| Formula | System | Functional | Remark | Estimated asymptotic outward kinetic energy of B for an initial recoil energy of 20.46 eV [eV] | Estimated asymptotic outward kinetic energy of B for an initial recoil energy of 22.36 eV [eV] | Estimated asymptotic outward kinetic energy of B for an initial recoil energy of 37.27 eV [eV] |
|---|---|---|---|---|---|---|
| self-supported h-BN sheet one atomic layer thick | recoil ejection of B from the surface, 4.06 nm² cell at 0 K, topmost B with 3 B-N bonds to the surface, kick at 50° from the outward normal and a random open azimuth | r²SCAN molecular dynamics | not checked against measurements | 0.04 | 1.33 | 9.61 |